Calculated properties

Calculations on MgSn3 in I4/mmm with PBEsol yield a Drude plasma energy (mean over directions) of 8.680 eV, a Drude plasma energy (in the basal plane) of 8.390 eV, a Drude plasma energy (along c) of 9.232 eV, a resistivity times mean free path, ρλ (mean over directions) of 8.284 10⁻¹⁶ Ω m², a resistivity times mean free path, ρλ (in the basal plane) of 8.965 10⁻¹⁶ Ω m² and a resistivity times mean free path, ρλ (along c) of 7.190 10⁻¹⁶ Ω m².

With PBEsol, we obtain for tetragonal ZrAg₅Ga in P4/mmm, tetragonal a density of states within about 0.2 eV of the Fermi level of 0.804 states/eV per atom.

Calculations on monoclinic Be₂ZnSe₃ in Cc, monoclinic with MACE-MPA-0 (machine-learned potential) yield a formation energy of -0.76 eV per atom.

Calculations on orthorhombic ordered Hg₀.₇₅Zn₀.₂₅Se₀.₂₅S₀.₂₅Te₀.₅ in Amm2, orthorhombic with PBEsol yield a bulk modulus of 50 GPa.

With r2SCAN, we obtain for tetragonal Mo₄CuGa in I422, tetragonal (lattice fixed to that of Ta₄CuGa) a phonon-limited resistivity at 300 K of 123.4 μΩ cm.

With r2SCAN, we obtain for orthorhombic BaBiSe₃ in Imma, orthorhombic a formation energy of -0.99 eV per atom.

With optB88-vdW, we obtain for monoclinic SnPt₂S₂Se₄ in C2, monoclinic a formation energy of -0.42 eV per atom.

Calculations on trigonal Ta₂ZrWC₂ in P3m1, trigonal with MS-B86bl yield a formation energy of -0.46 eV per atom.

Calculations on triclinic ordered Ga₂SeTe₀.₅S₁.₅ in P1, triclinic with HSE06 yield a calculated band gap of 1.65 eV.

With r2SCAN, we obtain for SnSi7 in R3m (on the lattice of GeSi7) a mean distance to the nearest neighbour of 2.329 Å and a mean distance from the Sn site to its 4 nearest neighbours of 2.476 Å.

With r2SCAN, we obtain for orthorhombic ordered PbSe₀.₅S₁.₅ in Fmm2, orthorhombic (remark: doubtful: the cell and its end members may not have kept one structure) an energy of mixing from PbSe2 and PbS2 in the I4/mcm structure of 10.71 meV/atom.

With PBEsol, we obtain for cubic Zr₂TiAl in Fm3̄m, cubic a formation energy of -0.16 eV per atom.

With CHGNet 0.3.0 (machine-learned potential), we obtain for L12 Ni₃Ge ((111) plane strained biaxially by -1.5%) (remark: without LO-TO splitting) a highest zone-center phonon of 210 cm⁻¹.

With HSE06, we obtain for tetragonal RuO₂ in P4₂/mnm, tetragonal ((110) plane strained biaxially by -1.5%) a calculated band gap of 0.00 eV. In experiments on unstrained RuO2 (rutile, P42/mnm), the band gap is 0 eV (metallic, no gap).

With PET-OMat-S (machine-learned potential), we obtain for monoclinic Na₂Hf₂O₅ in C2/m, monoclinic a volume of 17.0 Å³ per atom.

With r2SCAN, we obtain for trigonal RbYTe₂ in P3̄m1, trigonal a density of 4.688 g/cm³, a mean distance to the nearest neighbour of 3.260 Å, a lattice constant a of 4.494 Å, a lattice constant c of 8.699 Å and a mean distance from the Rb site to its 6 nearest neighbours of 3.690 Å.

Calculations on rhombohedral BaIrNiGa in R3m, rhombohedral with LDA yield a volume of 21.1 Å³ per atom.

With r2SCAN, we obtain for orthorhombic ordered SnPTe₀.₅Se₀.₅ in Imm2, orthorhombic (remark: without LO-TO splitting) a highest zone-center phonon of 505 cm⁻¹.

With PBEsol, we obtain for anti-CdI2-type Ti₂O in P3̄m1, trigonal (uniaxial strain ε = +2% along [11̄00]) a calculated band gap of 0.00 eV.

Calculations on trigonal TlCdSbCl₆ in P312, trigonal with r2SCAN yield a lowest optical phonon at the zone centre (negative if imaginary) of 14.37 cm⁻¹, a mean electronic relative permittivity of 3.524, a long-wavelength refractive index (mean over directions) of 1.877 and a birefringence (extraordinary less ordinary index) of -0.081.

With PBEsol, we obtain for orthorhombic Mn₄PtNi in Cmmm, orthorhombic (remark: doubtful) a lowest optical phonon at the zone centre (negative if imaginary) of 140.5 cm⁻¹.

With r2SCAN+rVV10, we obtain for monoclinic ordered NiTe₀.₂₅S₀.₇₅ in Pm, monoclinic (uniaxial strain ε = +1.5% along [100]) a lattice constant a of 6.354 Å, a lattice constant b of 3.603 Å, a lattice constant c of 6.387 Å, a density of 5.543 g/cm³, a mean distance to the nearest neighbour of 2.204 Å and a shortest distance from Te to its first shell of neighbours of 2.447 Å.

Calculations on monoclinic In₂Te₃ in P2₁/m, monoclinic with r2SCAN yield a mean distance from the In site to its 6 nearest neighbours of 3.109 Å.

With PBEsol, we obtain for Sc3In2Al2N7 in R-3m a bulk modulus of 213 GPa.